| Compound | Symmetry | System | Method | Remark | Minimum stable charge q_min [e] |
|---|---|---|---|---|---|
| magnesium aluminate spinel | Fd3̄m | cerium atom occupying an aluminum lattice site (Ce_{Al}) | r2SCAN with HSE06 band edges | a charge may not be stable; not checked against measurements | -1 |
| silicon carbodiimide nitride | Aea2 | platinum in an interstitial position (Ptᵢ) | r2SCAN with HSE06 band edges | a lower state may be missing; a charge may not be stable; the carriers may be the host's own; a further charge may be stable | -3 |
| tetragonal perovskite lead titanate | - | rhodium atom occupying a titanium lattice site (Rh_{Ti}) | DD-RSH-CAM | a lower state may be missing | -3 |
| rhombohedral Bi2Te3 | R-3m | Sn on Te's site, on the 6c site with 3 Bi + 2 Te neighbours at a mean 3.36 Å | DD-RSH-CAM | a lower state may be missing; a further charge may be stable; this method missed its lab check | -2 |